Relaxed structures from a DFT study of interstitial Ag at the perfect screw dislocation in ZnS (F-43m)

They can include metastable forms and reference structures, such as a clean host or a free molecule. Learned potentials proposed many of the starting structures, and made any amorphous part.

The defect in the dipole's cell (AgS288Zn288, charge -3), relaxed in r2SCAN:
577
Lattice="20.1315 -18.6379 1.9058 19.5898 18.6379 -1.9058 0 0 15.2456" pbc="T T T"
Zn 13.94 9.662 -0.71
Zn 27.176 9.756 -0.737
S 13.941 11.985 -0.698
Zn 24.977 6.632 -0.605
S 18.362 8.899 -0.553
S 24.973 8.968 -0.586
S 22.776 5.841 -0.503
Zn 18.359 6.567 -0.516
Zn 20.555 9.7 -0.511
Zn 16.13 12.774 -0.493
S 20.55 12.03 -0.426
Zn 22.743 12.833 -0.445
S 16.096 15.095 -0.294
S 22.703 15.161 -0.237
Zn 18.275 15.897 -0.198
S 1.896 -0.386 0.131
S 34.973 -0.457 0.218
Zn 37.161 0.341 0.178
Zn 4.072 0.427 0.194
Zn 25.142 -2.684 0.295
Zn 11.92 -2.743 0.398
S 8.482 -0.347 0.392
S 4.032 2.752 0.432
S 29.604 -3.395 0.548
Zn 6.223 3.538 0.61
Zn 32.712 3.493 0.687
S 6.222 5.868 0.661
Zn 29.637 -5.732 0.762
S 32.723 5.838 0.8
Zn 8.431 6.614 0.883
Zn 10.628 9.73 0.935
Zn 30.235 0.699 0.959
Zn 9.792 -5.757 1.118
S 10.657 2.682 1.062
S 30.478 3.022 1.15
S 12.851 5.779 1.119
Zn 28.274 6.657 1.071
Zn 10.642 0.348 1.171
S 15.058 8.874 1.202
S 28.273 8.992 1.154
S 7.584 -6.546 1.304
S 9.805 -3.428 1.348
Zn 31.734 -2.629 1.344
Zn 12.864 3.441 1.274
S 26.075 5.873 1.297
Zn 15.054 6.545 1.277
Zn 17.251 9.667 1.345
Zn 23.865 9.737 1.332
Zn 26.081 3.536 1.387
S 19.473 5.806 1.398
Zn 21.668 6.605 1.401
S 21.668 8.938 1.389
S 17.252 11.995 1.405
S 23.859 12.07 1.441
S 17.29 2.674 1.462
S 23.883 2.745 1.534
Zn 19.481 3.474 1.525
Zn 19.439 12.797 1.487
Zn 5.299 -2.661 1.617
S 15.138 -0.461 1.585
Zn 17.321 0.344 1.682
S 19.408 15.122 1.68
Zn 21.589 15.934 1.693
S 21.721 -0.392 1.792
S 28.191 -0.301 1.823
Zn 23.902 0.418 1.784
S 38.317 -0.423 2.043
Zn 0.775 0.388 2.049
S 19.656 -3.517 2.074
Zn 15.255 -2.767 2.081
Zn 21.841 -2.711 2.101
S 5.183 -0.354 2.078
Zn 33.811 0.331 2.178
Zn 19.742 -15.166 2.304
S 17.514 -6.637 2.348
Zn 19.701 -5.841 2.292
S 13.085 -3.556 2.311
S 26.257 -3.457 2.25
Zn 28.426 -2.572 2.343
Zn 7.358 0.448 2.299
S 17.554 -15.965 2.352
S 19.74 -12.831 2.421
Zn 21.932 -12.034 2.434
S 21.934 -9.701 2.422
Zn 17.523 -8.965 2.444
S 24.118 -6.578 2.364
S 31.64 -0.458 2.397
Zn 15.333 -12.068 2.527
Zn 24.131 -8.907 2.49
Zn 26.32 -5.783 2.474
S 33.84 2.664 2.525
S 7.336 2.77 2.525
S 15.329 -9.738 2.577
Zn 13.102 -5.869 2.55
S 28.557 -9.688 2.678
S 30.752 -6.574 2.705
Zn 31.597 6.608 2.736
S 9.538 5.816 2.817
Zn 10.897 -8.906 2.867
Zn 9.541 3.479 2.923
S 11.736 8.911 2.867
S 10.899 -6.573 2.982
Zn 29.316 3.679 3.028
S 29.353 5.983 3.01
Zn 11.744 6.577 2.995
Zn 32.957 -5.842 3.085
Zn 13.945 9.65 3.087
Zn 27.172 9.77 3.086
S 13.954 11.973 3.08
Zn 6.47 -5.773 3.24
S 32.939 -3.525 3.228
S 11.814 -0.517 3.221
S 13.973 2.649 3.213
S 16.166 5.77 3.2
Zn 24.97 6.646 3.209
S 24.97 8.98 3.23
S 27.15 2.82 3.329
Zn 16.168 3.437 3.342
S 22.772 5.849 3.312
Zn 18.359 6.569 3.292
S 18.362 8.901 3.256
Zn 20.556 9.701 3.297
Zn 16.141 12.766 3.309
Zn 8.602 -2.614 3.395
Zn 13.987 0.306 3.44
Zn 22.779 3.517 3.429
S 20.551 12.032 3.384
Zn 22.744 12.835 3.365
S 6.425 -3.44 3.478
Zn 35.116 -2.759 3.532
S 20.588 2.714 3.45
S 16.13 15.087 3.5
S 18.441 -0.422 3.624
S 22.705 15.163 3.573
Zn 18.304 15.897 3.605
S 24.957 -0.357 3.741
Zn 20.624 0.386 3.677
Zn 27.102 0.492 3.661
S 1.905 -0.384 3.924
S 16.371 -3.545 4.008
S 22.953 -3.483 4.038
Zn 18.548 -2.74 3.96
S 35.027 -0.454 3.999
Zn 4.08 0.429 3.997
Zn 37.202 0.352 3.975
Zn 25.143 -2.669 4.114
S 20.863 -15.923 4.197
Zn 23.051 -15.122 4.246
S 20.813 -6.609 4.211
Zn 23.006 -5.809 4.249
Zn 11.92 -2.741 4.21
S 8.483 -0.346 4.202
S 4.033 2.753 4.242
Zn 16.44 -15.195 4.285
S 23.046 -12.79 4.342
Zn 18.628 -12.068 4.335
S 18.631 -9.735 4.347
Zn 20.824 -8.939 4.322
Zn 16.405 -5.867 4.251
S 29.642 -3.426 4.34
S 16.436 -12.856 4.417
S 25.245 -9.67 4.412
S 14.217 -6.645 4.446
S 27.443 -6.56 4.408
Zn 30.476 0.397 4.395
Zn 6.224 3.537 4.42
Zn 25.244 -12.002 4.458
Zn 14.216 -8.971 4.497
Zn 32.704 3.448 4.461
S 6.221 5.866 4.471
Zn 27.451 -8.894 4.557
Zn 29.647 -5.756 4.57
S 32.701 5.79 4.606
S 12.007 -9.692 4.748
Zn 8.431 6.608 4.693
Zn 10.629 9.706 4.745
S 30.491 2.717 4.755
Zn 9.792 -5.752 4.933
S 10.657 2.68 4.873
S 12.851 5.776 4.929
Zn 28.247 6.701 4.936
Zn 10.642 0.348 4.982
S 15.058 8.867 5.007
S 28.266 9.021 4.989
S 7.582 -6.534 5.122
Zn 31.8 -2.734 5.131
Zn 12.864 3.438 5.085
S 26.055 5.906 5.128
Zn 15.054 6.539 5.086
Zn 23.859 9.743 5.149
S 9.805 -3.423 5.163
Zn 26.046 3.578 5.224
S 19.467 5.811 5.212
Zn 21.661 6.612 5.215
S 21.662 8.945 5.204
Zn 17.25 9.665 5.155
S 17.25 11.992 5.216
S 17.285 2.678 5.275
Zn 19.474 3.48 5.338
S 23.853 12.076 5.258
Zn 19.438 12.796 5.299
Zn 5.302 -2.661 5.428
S 15.133 -0.46 5.397
S 23.868 2.758 5.357
S 28.365 -0.311 5.483
Zn 17.313 0.347 5.495
S 19.412 15.122 5.495
Zn 21.593 15.934 5.506
S 21.724 -0.386 5.616
Zn 23.9 0.432 5.63
S 38.362 -0.422 5.83
S 19.66 -3.515 5.888
Zn 15.254 -2.766 5.894
Zn 21.846 -2.707 5.918
S 5.185 -0.353 5.886
Zn 0.809 0.394 5.85
S 31.742 -0.519 6.039
Zn 33.91 0.311 5.956
Zn 19.752 -15.159 6.119
Zn 19.702 -5.842 6.104
S 13.084 -3.556 6.124
S 26.285 -3.445 6.055
Zn 28.471 -2.609 6.131
Zn 7.36 0.447 6.109
S 17.565 -15.958 6.165
S 19.743 -12.826 6.233
Zn 21.936 -12.029 6.246
S 21.937 -9.696 6.234
S 17.514 -6.642 6.16
S 24.127 -6.57 6.174
Zn 15.317 -12.091 6.339
Zn 17.517 -8.972 6.255
Zn 24.135 -8.901 6.301
Zn 26.331 -5.778 6.284
S 33.835 2.647 6.319
S 7.336 2.768 6.336
S 15.323 -9.756 6.388
Zn 13.103 -5.868 6.364
S 28.554 -9.696 6.487
S 30.76 -6.603 6.511
Zn 31.597 6.579 6.546
S 9.537 5.811 6.627
Zn 10.898 -8.901 6.686
Zn 9.541 3.475 6.735
Zn 29.38 3.51 6.703
S 11.735 8.897 6.681
S 10.899 -6.569 6.797
S 29.382 5.846 6.766
Zn 11.743 6.565 6.808
Zn 32.979 -5.916 6.882
Zn 13.949 9.622 6.901
Zn 27.162 9.781 6.918
S 13.962 11.938 6.895
S 33.006 -3.611 6.986
S 11.811 -0.517 7.035
S 13.971 2.65 7.027
S 16.16 5.775 7.016
Zn 24.951 6.659 7.041
Zn 6.465 -5.769 7.058
S 27.18 2.786 7.102
S 22.76 5.856 7.129
Zn 18.354 6.572 7.108
S 18.354 8.904 7.072
S 24.961 8.989 7.05
Zn 20.549 9.704 7.114
Zn 16.138 12.758 7.123
Zn 8.598 -2.613 7.21
Zn 16.165 3.44 7.158
S 20.541 12.035 7.203
Zn 22.735 12.837 7.183
S 6.419 -3.436 7.296
Zn 35.158 -2.773 7.329
Zn 13.983 0.306 7.254
S 20.579 2.716 7.264
Zn 22.765 3.526 7.25
S 16.133 15.077 7.319
S 18.433 -0.423 7.434
Zn 27.248 0.467 7.39
S 22.695 15.165 7.395
Zn 18.302 15.895 7.42
S 25.061 -0.35 7.524
Zn 20.611 0.388 7.49
S 1.918 -0.384 7.735
S 16.368 -3.55 7.819
S 22.976 -3.474 7.847
Zn 18.545 -2.742 7.77
S 35.12 -0.469 7.76
Zn 4.09 0.429 7.809
Zn 37.27 0.358 7.763
Zn 25.173 -2.668 7.927
S 20.871 -15.919 8.01
S 20.818 -6.605 8.021
Zn 11.918 -2.741 8.023
S 8.478 -0.346 8.017
Zn 30.653 0.373 8.039
Zn 16.437 -15.2 8.097
Zn 23.057 -15.119 8.059
Zn 18.624 -12.069 8.146
Zn 20.823 -8.936 8.132
Zn 16.401 -5.873 8.062
Zn 23.013 -5.803 8.059
S 29.664 -3.464 8.132
S 4.036 2.752 8.053
S 16.431 -12.861 8.228
S 23.047 -12.789 8.154
S 18.63 -9.735 8.159
S 25.243 -9.672 8.223
S 27.442 -6.57 8.217
Zn 6.226 3.534 8.232
Zn 25.244 -12.003 8.27
Zn 14.21 -8.985 8.308
S 14.213 -6.658 8.257
Zn 32.724 3.426 8.278
S 6.22 5.862 8.282
Zn 27.45 -8.903 8.367
Zn 29.651 -5.785 8.373
S 32.704 5.772 8.418
S 30.514 2.666 8.524
Zn 8.43 6.601 8.505
S 12.002 -9.721 8.556
Zn 10.625 9.693 8.558
Zn 9.79 -5.752 8.748
S 10.655 2.68 8.686
S 12.848 5.777 8.746
Zn 28.277 6.625 8.7
Zn 10.639 0.347 8.796
S 15.049 8.873 8.839
S 28.275 8.962 8.779
S 7.578 -6.528 8.942
Zn 31.877 -2.852 8.86
Zn 12.862 3.439 8.9
S 26.068 5.875 8.923
Zn 15.05 6.544 8.906
S 9.803 -3.424 8.976
Zn 26.072 3.545 9.016
S 19.463 5.811 9.026
Zn 21.656 6.612 9.036
S 21.656 8.944 9.018
Zn 17.242 9.667 8.974
Zn 23.852 9.744 8.97
S 17.235 11.995 9.042
S 17.283 2.677 9.088
S 23.85 12.076 9.072
Zn 19.424 12.799 9.119
Zn 5.293 -2.66 9.246
S 15.131 -0.463 9.21
S 23.881 2.748 9.152
Zn 19.472 3.479 9.156
S 28.442 -0.338 9.28
Zn 17.311 0.346 9.309
S 19.389 15.125 9.325
Zn 21.573 15.934 9.327
S 21.738 -0.388 9.405
Zn 23.921 0.421 9.393
S 31.944 -0.673 9.534
S 38.385 -0.422 9.64
S 19.662 -3.517 9.695
Zn 15.251 -2.77 9.705
Zn 21.848 -2.709 9.722
S 5.178 -0.352 9.707
Zn 34.002 0.287 9.723
Zn 0.826 0.395 9.663
Zn 19.751 -15.156 9.931
Zn 19.7 -5.843 9.914
S 13.082 -3.563 9.934
S 26.311 -3.448 9.865
Zn 28.518 -2.636 9.941
Zn 7.354 0.446 9.926
S 17.566 -15.958 9.978
S 19.741 -12.824 10.044
S 21.936 -9.696 10.045
S 17.512 -6.645 9.971
S 24.129 -6.571 9.984
Zn 36.01 3.427 10.01
Zn 21.935 -12.028 10.057
Zn 17.514 -8.975 10.067
Zn 24.134 -8.902 10.112
Zn 26.334 -5.781 10.094
S 33.823 2.622 10.147
Zn 15.315 -12.097 10.154
S 15.32 -9.762 10.2
Zn 13.099 -5.877 10.174
S 7.335 2.768 10.15
S 28.55 -9.705 10.298
S 30.755 -6.622 10.325
S 9.536 5.813 10.442
Zn 31.597 6.566 10.36
Zn 10.894 -8.921 10.493
Zn 9.54 3.476 10.548
S 11.729 8.907 10.503
S 10.896 -6.586 10.605
Zn 29.395 3.471 10.554
S 29.387 5.818 10.56
Zn 11.741 6.574 10.624
Zn 32.984 -5.968 10.701
Zn 13.939 9.645 10.735
Zn 27.172 9.752 10.708
S 33.015 -3.681 10.789
S 11.811 -0.52 10.846
S 13.97 2.648 10.839
S 16.16 5.773 10.831
Zn 24.969 6.634 10.844
S 13.933 11.965 10.759
Zn 6.461 -5.767 10.876
S 27.181 2.749 10.901
S 22.77 5.843 10.936
Zn 18.353 6.57 10.923
S 18.354 8.902 10.885
S 24.968 8.969 10.854
Zn 20.547 9.703 10.928
Zn 16.119 12.766 10.949
Zn 8.597 -2.614 11.023
Zn 16.164 3.439 10.971
S 20.541 12.033 11.013
Zn 22.734 12.836 10.995
S 6.417 -3.436 11.109
Zn 35.137 -2.776 11.142
Zn 13.983 0.305 11.066
Zn 27.211 0.42 11.137
S 20.592 2.711 11.071
Zn 22.785 3.511 11.057
S 18.444 -0.424 11.241
Ag 30.366 0.472 11.202
S 16.084 15.085 11.162
S 22.695 15.164 11.205
Zn 18.261 15.897 11.248
S 25.018 -0.37 11.307
Zn 20.629 0.382 11.291
S 16.369 -3.551 11.628
Zn 18.547 -2.744 11.579
S 35.154 -0.473 11.571
S 1.897 -0.384 11.568
Zn 4.074 0.427 11.63
Zn 37.288 0.352 11.573
S 22.966 -3.485 11.652
Zn 25.165 -2.684 11.725
S 20.873 -15.919 11.821
S 20.812 -6.611 11.832
Zn 11.917 -2.745 11.833
S 8.478 -0.347 11.83
Zn 23.058 -15.12 11.869
Zn 20.818 -8.941 11.944
Zn 16.399 -5.875 11.872
Zn 23.006 -5.812 11.868
S 4.033 2.752 11.867
S 16.427 -12.869 12.042
S 23.046 -12.79 11.964
Zn 18.619 -12.074 11.957
S 18.625 -9.739 11.97
S 25.24 -9.678 12.034
S 27.434 -6.582 12.029
S 29.649 -3.478 11.957
Zn 6.224 3.536 12.044
Zn 25.244 -12.008 12.08
Zn 14.207 -8.989 12.12
S 14.212 -6.661 12.067
Zn 32.681 3.419 12.117
S 6.221 5.865 12.095
Zn 27.447 -8.911 12.177
Zn 29.641 -5.795 12.181
S 32.705 5.778 12.236
Zn 8.43 6.61 12.318
S 12.001 -9.73 12.365
S 30.478 2.74 12.446
Zn 10.623 9.724 12.376
S 10.655 2.68 12.498
Zn 28.287 6.615 12.502
Zn 9.789 -5.76 12.554
Zn 31.873 -2.882 12.637
Zn 10.64 0.347 12.608
S 12.848 5.779 12.558
S 28.277 8.957 12.581
S 7.582 -6.55 12.743
Zn 12.862 3.44 12.712
S 26.08 5.851 12.728
Zn 15.051 6.544 12.719
S 15.053 8.873 12.652
S 9.803 -3.431 12.783
Zn 26.098 3.514 12.836
S 19.47 5.806 12.834
Zn 21.664 6.605 12.84
S 21.663 8.938 12.825
Zn 17.246 9.667 12.786
Zn 23.86 9.736 12.772
S 32.019 -0.662 12.925
S 17.288 2.674 12.897
S 17.242 11.995 12.851
S 23.856 12.069 12.877
Zn 19.429 12.797 12.928
S 15.136 -0.463 13.019
S 23.894 2.736 12.964
Zn 19.479 3.474 12.962
Zn 5.292 -2.659 13.058
S 28.148 -0.464 13.112
Zn 17.318 0.343 13.116
S 19.393 15.122 13.128
Zn 21.575 15.933 13.135
S 21.74 -0.393 13.217
Zn 23.932 0.407 13.208
S 19.66 -3.519 13.505
Zn 15.252 -2.769 13.515
Zn 21.847 -2.713 13.53
S 5.177 -0.352 13.52
S 38.325 -0.422 13.5
Zn 33.956 0.306 13.525
Zn 0.78 0.386 13.496
Zn 19.748 -15.158 13.741
Zn 19.699 -5.845 13.725
S 13.083 -3.562 13.744
S 26.247 -3.5 13.679
Zn 7.354 0.447 13.737
S 17.566 -15.96 13.79
S 17.511 -6.645 13.782
S 24.107 -6.593 13.797
Zn 28.444 -2.705 13.755
Zn 36.003 3.434 13.816
S 19.741 -12.827 13.854
Zn 21.933 -12.035 13.868
S 21.929 -9.705 13.856
Zn 17.513 -8.975 13.879
Zn 24.126 -8.919 13.924
Zn 26.31 -5.817 13.907
Zn 15.311 -12.095 13.966
S 15.32 -9.759 14.012
Zn 13.099 -5.875 13.984
Zn 30.253 0.278 13.975
S 33.817 2.639 13.974
S 7.335 2.77 13.962
S 28.552 -9.694 14.113
S 30.74 -6.584 14.152
Zn 31.588 6.585 14.166
Zn 10.894 -8.92 14.3
S 9.538 5.818 14.253
S 11.733 8.916 14.309
S 10.896 -6.585 14.413
Zn 9.54 3.48 14.359
Zn 29.395 3.501 14.419
S 29.374 5.866 14.395
Zn 11.742 6.581 14.434
Zn 32.944 -5.854 14.549
S 13.973 2.648 14.649
S 16.165 5.77 14.639
Zn 6.467 -5.775 14.676
S 32.893 -3.543 14.71
S 11.814 -0.518 14.657
S 27.189 2.738 14.739
Zn 8.6 -2.616 14.83
Zn 16.169 3.436 14.779
S 6.422 -3.441 14.914
Zn 13.987 0.305 14.875
S 20.593 2.709 14.88
Zn 22.787 3.507 14.86
Zn 35.066 -2.767 14.977
Zn 27.195 0.399 15.046
S 18.444 -0.425 15.052
Zn 20.629 0.38 15.098
S 24.985 -0.376 15.154
S 16.37 -3.548 15.439
Zn 18.548 -2.743 15.389
S 22.949 -3.492 15.468
S 20.865 -15.924 15.632
S 20.807 -6.613 15.645
Zn 23.052 -15.123 15.682
Zn 16.401 -5.871 15.683
Zn 23.001 -5.816 15.682
S 23.046 -12.792 15.777
Zn 18.623 -12.073 15.768
S 18.626 -9.739 15.781
S 25.244 -9.673 15.847
Zn 20.819 -8.943 15.756
S 27.439 -6.562 15.846
S 16.432 -12.863 15.851
Zn 25.244 -12.004 15.893
Zn 14.209 -8.98 15.93
S 14.213 -6.652 15.878
Zn 27.451 -8.895 15.992
S 12.002 -9.711 16.177
